- germanium dangling bond with two Si back-bonds and one Ge back-bond near the SiO₂/Si₀.₇₅Ge₀.₂₅(001) interface, Si₀.₇₅Ge₀.₂₅ relaxed, 0.9 Å into the Si0.75Ge0.25 from interface 1, total charge 0, reaction: Ge• + HF → Ge-F + H: RPBE (remark: one path at one site in one model; the released atom ends up bonded, not free; not checked against measurements) energy of the reaction-path starting point relative to the neutral dangling bond and HF at infinite separation 0.17 eV, saddle-point energy relative to the neutral dangling bond and HF at infinite separation 1.41 eV